First-principles data

1. TaMnGa4Al2 (P4/nmm, #129): DFT-r2SCAN largest atomic magnetic moment 3.12 Bohr magnetons, magnetisation μ_0M 0.00 T, absolute spin polarisation at the Fermi level 0.00 %, ferromagnetic stabilization energy relative to the lowest competing magnetic order -82 meV per magnetic atom
2. Mg4MnO5 (I4/m): r2SCAN+rVV10 largest atomic magnetic moment 4.10 Bohr magnetons, magnetisation μ_0M 0.00 T, ferromagnetic stabilization energy relative to the lowest competing magnetic order -38 meV per magnetic atom
3. MnTi3O8 (P2/m, #10): r2SCAN+U largest atomic magnetic moment 2.55 Bohr magnetons, magnetisation μ_0M 0.00 T, ferromagnetic stabilization energy relative to the lowest competing magnetic order -3 meV per magnetic atom
4. Fe2Ni3Al (P4/mmm, #123): DFT-r2SCAN largest atomic magnetic moment 3.07 Bohr magnetons, magnetisation μ_0M 1.25 T, absolute spin polarisation at the Fermi level 40 %, ferromagnetic stabilization energy relative to the lowest competing magnetic order 5 meV per magnetic atom
5. MnTiN2 (P4/mmm): DFT-r2SCAN largest atomic magnetic moment 3.33 Bohr magnetons, magnetisation μ_0M 0.00 T, absolute spin polarisation at the Fermi level 0.00 %, ferromagnetic stabilization energy relative to the lowest competing magnetic order -39 meV per magnetic atom
6. In14CrGe6S28 (P-1, #2): r2SCANh (remark: the magnetic order is undecided) largest atomic magnetic moment 3.42 Bohr magnetons, magnetisation μ_0M 0.04 T
7. Ba4Cu3O6(CO3) (Imm2): r2SCAN+U largest atomic magnetic moment 0.55 Bohr magnetons, magnetisation μ_0M 0.00 T
8. Cu3Mg16O19 (P1, #1): r2SCAN+U (remark: the magnetic order is undecided) largest atomic magnetic moment 0.72 Bohr magnetons, magnetisation μ_0M 0.10 T
9. Zr6Fe9Al2Si (P63/mcm, #193): DFT-r2SCAN largest atomic magnetic moment 2.32 Bohr magnetons, magnetisation μ_0M 0.00 T, absolute spin polarisation at the Fermi level 0.00 %, ferromagnetic stabilization energy relative to the lowest competing magnetic order -4 meV per magnetic atom
10. In30SnMoO32 (P4mm): DFT-r2SCAN largest atomic magnetic moment 1.71 Bohr magnetons, magnetisation μ_0M 0.00 T, absolute spin polarisation at the Fermi level 0.00 %, ferromagnetic stabilization energy relative to the lowest competing magnetic order -7 meV per magnetic atom
11. LiTiTa2N4 (P-3m1, #164): DFT-r2SCAN largest atomic magnetic moment 0.04 Bohr magnetons, magnetisation μ_0M 0.04 T, absolute spin polarisation at the Fermi level 26 %
12. NdZrSb (I4/mmm, #139): DFT-r2SCAN (remark: 4f moments left out) largest atomic magnetic moment 0.14 Bohr magnetons, magnetisation μ_0M 0.06 T, absolute spin polarisation at the Fermi level 22 %, ferromagnetic stabilization energy relative to the lowest competing magnetic order 12 meV per magnetic atom
13. Mn2O2(TeO3) (P-1, #2): r2SCAN+U+rVV10 largest atomic magnetic moment 3.29 Bohr magnetons, magnetisation μ_0M 0.00 T, ferromagnetic stabilization energy relative to the lowest competing magnetic order -8 meV per magnetic atom
14. V3Ni10Ga (C2/m): DFT-r2SCAN (remark: the magnetic order is undecided) largest atomic magnetic moment 0.47 Bohr magnetons, magnetisation μ_0M 0.00 T, absolute spin polarisation at the Fermi level 0.00 %
15. Ni2Pt (Immm, #71): DFT-r2SCAN largest atomic magnetic moment 0.90 Bohr magnetons, magnetisation μ_0M 0.64 T, absolute spin polarisation at the Fermi level 74 %, ferromagnetic stabilization energy relative to the lowest competing magnetic order 69 meV per magnetic atom
16. Be8Hf9N18 (Cm, #8): DFT-r2SCAN (remark: the magnetic order is undecided) largest atomic magnetic moment 0.20 Bohr magnetons, magnetisation μ_0M 0.00 T, absolute spin polarisation at the Fermi level 0.00 %
17. Rh3Pd2Be3 (P4/mmm, #123): DFT (LDA) (remark: the magnetic order is undecided) largest atomic magnetic moment 0.63 Bohr magnetons, magnetisation μ_0M 0.12 T, absolute spin polarisation at the Fermi level 20 %, ferromagnetic stabilization energy relative to the lowest competing magnetic order 1 meV per magnetic atom
18. Ca5Au2Sb (I4/mcm, #140): DFT-r2SCAN largest atomic magnetic moment 0.02 Bohr magnetons, magnetisation μ_0M 0.02 T, absolute spin polarisation at the Fermi level 18 %
19. GdZr2N3 (P-3m1): DFT-r2SCAN largest atomic magnetic moment 6.90 Bohr magnetons, magnetisation μ_0M 0.00 T, absolute spin polarisation at the Fermi level 0.00 %, ferromagnetic stabilization energy relative to the lowest competing magnetic order -4 meV per magnetic atom
20. Mn11ScGe11O33(BO3) (P1, #1): r2SCANh (remark: the magnetic order is undecided) largest atomic magnetic moment 4.27 Bohr magnetons, magnetisation μ_0M 0.08 T, ferromagnetic stabilization energy relative to the lowest competing magnetic order -16 meV per magnetic atom
21. EuPd15Se32 (P1, #1): r2SCAN+rVV10 (remark: the magnetic order is undecided) largest atomic magnetic moment 6.70 Bohr magnetons, magnetisation μ_0M 0.08 T, ferromagnetic stabilization energy relative to the lowest competing magnetic order 0.0 meV per magnetic atom
22. Fe3NiSi4 (R3, #146): DFT-r2SCAN largest atomic magnetic moment 0.76 Bohr magnetons, magnetisation μ_0M 0.29 T, absolute spin polarisation at the Fermi level 51 %, ferromagnetic stabilization energy relative to the lowest competing magnetic order 20 meV per magnetic atom
23. Zn2Mn3O8 (R-3m, #166): r2SCAN+U (remark: the magnetic order is undecided) largest atomic magnetic moment 2.61 Bohr magnetons, magnetisation μ_0M 0.00 T, ferromagnetic stabilization energy relative to the lowest competing magnetic order 0.0 meV per magnetic atom
24. Fe6AlTe3 (Cmcm, #63): DFT-r2SCAN largest atomic magnetic moment 3.00 Bohr magnetons, magnetisation μ_0M 1.03 T, absolute spin polarisation at the Fermi level 57 %, ferromagnetic stabilization energy relative to the lowest competing magnetic order 5 meV per magnetic atom
25. Co2MnN3 (Imm2, #44): DFT-r2SCAN largest atomic magnetic moment 1.76 Bohr magnetons, magnetisation μ_0M 0.00 T, absolute spin polarisation at the Fermi level 0.00 %
26. Mn9Pt2B8 (Pbam, #55): DFT-r2SCAN (remark: the magnetic order is undecided) largest atomic magnetic moment 3.31 Bohr magnetons, magnetisation μ_0M 0.00 T, absolute spin polarisation at the Fermi level 0.00 %, ferromagnetic stabilization energy relative to the lowest competing magnetic order -115 meV per magnetic atom
27. Ta2MoN5 (Cmcm, #63): r2SCAN+rVV10 (remark: the magnetic order is undecided) largest atomic magnetic moment 0.39 Bohr magnetons, magnetisation μ_0M 0.00 T, absolute spin polarisation at the Fermi level 0.00 %, ferromagnetic stabilization energy relative to the lowest competing magnetic order -3 meV per magnetic atom
28. Al8V7SiO28 (P1, #1): DFT-HSE06 (remark: the magnetic order is undecided) largest atomic magnetic moment 0.72 Bohr magnetons, magnetisation μ_0M 0.16 T, ferromagnetic stabilization energy relative to the lowest competing magnetic order 0.0 meV per magnetic atom
29. Ti7O6N3 (P-31m, #162): DFT-r2SCAN (remark: the magnetic order is undecided) largest atomic magnetic moment 0.25 Bohr magnetons, magnetisation μ_0M 0.05 T, absolute spin polarisation at the Fermi level 34 %, ferromagnetic stabilization energy relative to the lowest competing magnetic order 1 meV per magnetic atom
30. FeIr3 (P63/mmc, #194): DFT-r2SCAN largest atomic magnetic moment 3.18 Bohr magnetons, magnetisation μ_0M 0.00 T, absolute spin polarisation at the Fermi level 0.00 %, ferromagnetic stabilization energy relative to the lowest competing magnetic order -60 meV per magnetic atom
31. LuUO4 (I41/amd, #141): DFT-HSE06 largest atomic magnetic moment 0.90 Bohr magnetons, magnetisation μ_0M 0.16 T, ferromagnetic stabilization energy relative to the lowest competing magnetic order 1 meV per magnetic atom
32. Sr2TbMoO6 (C2/m): r2SCAN+U (remark: 4f moments left out) largest atomic magnetic moment 0.52 Bohr magnetons, magnetisation μ_0M 0.00 T, ferromagnetic stabilization energy relative to the lowest competing magnetic order -11 meV per magnetic atom